The reaction OMe* → H2C=O* + H* (ligand's decomposition on a metal; following MeOH → OMe* + H) on uncovered Co(0001) surface (0.84 nm² surface cell) was studied in RPBE//r²SCAN+rVV10 (remark: not checked against measurements), where its E_rxn equals 0.71 eV and its energy of reaction to the product, lowest-energy site found equals 0.64 eV.
Within TASK on r²SCAN geometries, 3C-SiC (F-43m) with O on 1.56% of the Si sites (7.6×10²⁰ cm⁻³) (periodic array of neutral dopants, at the undoped r2SCAN lattice, site symmetry mm2, no spin-orbit coupling) (remark: not checked against measurements) is found to have a doping-induced energy shift of the lowest VBM sublevel, minority spin of -0.030 eV, a minority-spin spectral weight of the lowest level of the split valence band edge of 32 %, a doping-induced valence-band-edge shift ΔEv for the second-lowest split component (minority spin) of 0.029 eV, a spectral weight of the second-lowest VBM-derived level (minority spin) of 31 %, a doping shift of the third-lowest component of the split valence band edge, minority spin of 0.145 eV and a spectral weight of the 3rd-lowest sublevel of the split valence band maximum, minority-spin channel of 25 %.
Within harmonic transition-state theory on rev-vdW-DF2, the reaction (CH3)2NNH2* → CH3N(CH2)NH2* + H* on Ir(111) precovered with 7.8 Cl per nm² (1.03 nm² cell) (remark: this method missed its lab check on clean surfaces' barriers; the search may have missed a lower arrangement of the layer; any barrier to entering the layer is left out; may be too fast, as any rise to the separated fragments isn't counted) is found to have a log₁₀ of the reaction probability per gas-surface collision at 300 °C, without blocking by the layer of -1.6.
The reaction HF(g) → HF(surface, split or whole) on α-quartz SiO2(10-10) with 7.6 vicinal silanols per nm², after adsorbing 6.1 HF per nm² (1.31 nm² surface cell) was studied in RPA@PBEsol//r²SCAN+rVV10 (remark: not checked against measurements), where its mean reaction energy between zero coverage and this coverage equals -0.67 eV.
Within r²SCAN+rVV10 on rescaled r²SCAN geometries, migration of the N interstitial in titanium disilicide in Cmcm (remark: not checked against measurements; an unconverged hop may be higher) is found to have a migration energy for three-dimensional diffusion excluding zero-point energy of 1.51 eV and a 3D diffusion barrier with r2SCAN zero-point correction of 1.49 eV.
Within DFT (r2SCAN), an O atom (bonded to 3 Ga; 3.23 Å from the defect) at an O vacancy (charge 0; the missing O was bonded to 3 Ga; nearest metals Ga at 1.5 Å, Ga at 1.5 Å, Ga at 2.0 Å, Ga at 3.2 Å and Zn at 3.3 Å) in amorphous Ga-Zn oxide (Ga:Zn = 5:1) (remark: not checked against measurements; a learned potential made the glass; with the core hole its sign may differ) is found to have an initial-state contribution to the O 1s binding energy shift from the average over O atoms in the defect-free film of -0.31 eV and an O 1s binding energy shift in the initial-state approximation, relative to the same atom without the defect of -0.25 eV.
A surface Hf atom (bonded to 5 O, and to O of the adsorbate; 1.3 Å below the adsorbate-free surface's top heavy atom) beside intact adsorbed Mo(CO)6 on bare monoclinic HfO2(001) (coverage 0.95 per nm²) was studied in PBEsol ΔSCF on r²SCAN+rVV10 geometries (remark: its lab check passed, but had no case like this; the surface is metastable, as it has a lower form; a bond of the surface opens; less sure for a transition metal in a compound), where its ΔBE(Hf 4f7/2) vs. the substrate peak equals -0.08 eV.
Mg-site Ag (AgMg) in ordered Mg₀.₂₅Zn₀.₇₅Se in P4̄3m (chemically ordered alloy) was studied in DFT (r2SCAN), where its Ag–Se nearest-neighbour bond length for charge 0 equals 2.57 Å, its off-center distance of the Ag dopant, charge state 0 equals 0.01 Å, its Ag–Se nearest-neighbour bond length for charge -1 equals 2.61 Å and its off-center distance of the Ag dopant, charge state -1 equals 0.01 Å.
Within rev-vdW-DF2, the band of the antisymmetric deformation of CH3 bonded to Si (the higher in wavenumber of 2 such; one mode per cell) at the reacting site after the step SiMe3Cl → SiMe3* + Cl* on pristine α-Al₂O₃(0001) (cell area 1.4 nm²) (remark: such values missed their lab check in r2SCAN+rVV10; other bonds also changed, which the equation doesn't show; the product may have lower forms) is found to have a harmonic normal-mode frequency of 1458 1/cm.
Within DFT (r2SCAN), a Ga atom (bonded to 5 O; to 4 O without the defect; 3.74 Å from the defect) at an O vacancy with one H 2.8 Å away (charge -1; as H on metal; the missing O was bonded to 1 Ga and 2 Zn; the metals nearest to the vacant site are Zn at 1.5 Å, Ga at 1.6 Å, Zn at 1.9 Å, Zn at 3.2 Å and Zn at 3.5 Å) in amorphous Ga-Zn oxide (Ga:Zn = 1:5) (remark: not checked against measurements; a learned potential made the glass; metals trap two of the electrons, and in HSE06 such forms are almost never as stable as charge +1; without the cell's charged background, about 0.2 eV higher per unit of positive charge; with the core hole its sign may differ) is found to have an initial-state contribution to the Ga 1s binding energy shift from the average over Ga atoms in the defect-free film of -0.11 eV and a Ga 1s binding energy shift in the initial-state approximation, relative to the same atom without the defect of -0.20 eV.
Within DFT (PBEsol), the band of the twist of CH2 bonded to C and three Ru (one mode per cell) at the reacting site before the step ZnEt* → Zn* + Et* (earlier: ZnEt2 dissociates at its bond to Et) on pristine Ru(0001) slab (cell area 1.0 nm²) (remark: not checked against measurements) is found to have an infrared intensity per cell for polarization perpendicular to the surface of 0.0 km/mol.
Sn-site Os (OsSn) in rutile tin dioxide in P4₂/mnm (lowest-energy configuration for each charge state) was studied in DD-r²SCAN (remark: not checked against measurements), where its relaxation volume ΔV_rel of the 0 charge state equals -3.2 Å^3.
Within DFT (r2SCAN), cleavage through a sheet of interstitial Li in the (10-10) plane of GaN in P63mc (wurtzite structure, 1.51 Li per nm² or 1 per 4 primitive cells of the plane, neutral cell, cut between atomic planes 1.84 Å apart, with Ga and N outermost on both sides) is found to have a rigid-body separation energy E_sep at a crack opening of 0.25 Å of 0.457 J/m^2, a rigid-body separation energy E_sep at a crack opening of 0.45 Å of 1.098 J/m^2, a rigid-body separation energy E_sep at a crack opening of 0.65 Å of 1.747 J/m^2, a rigid-body separation energy E_sep at a crack opening of 0.9 Å of 2.446 J/m^2, a rigid-body separation energy E_sep at a crack opening of 1.4 Å of 3.346 J/m^2 and a rigid-body separation energy E_sep at a crack opening of 2.2 Å of 3.918 J/m^2.
Within HISS, C substituting for Si close to the interface of SiO₂ with the polar 4H-SiC surfaces (5.2 Å into the amorphous SiO2 from interface 2, the C face, (000-1), of 4H-SiC against SiO2, at a site bonded to 4 O, Fermi level at the VBM of 4H-SiC, against graphite and Si) (remark: one site in one model; not converged with the cell's size; not checked against measurements) is found to have a ΔEf, charge state -2 of 16.82 eV.
Hf-site Ag (AgHf) in 1T-hafnium disulfide was studied in r²SCAN+rVV10, where its Ag–S nearest-neighbour bond length for charge -3 equals 2.66 Å and its off-center distance of the Ag dopant, charge state -3 equals 0.03 Å.
Within RPBE ΔSCF on r²SCAN+rVV10 geometries, a C atom (in C2H5O; bonded to 3 H and C) of reacted EtOH (split into C2H5O (on Ta) and H (on Ta)) on bare θ-TaN(0001), ending in Ta (coverage 1.12 per nm²) (remark: not checked against measurements; the surface is metastable, as it has a lower form; other products may be lower) is found to have a core-level C 1s binding-energy shift (relative to C bonded to 3 H and C in gaseous EtOH, after adding the adsorbate-free surface's work function) of -0.79 eV.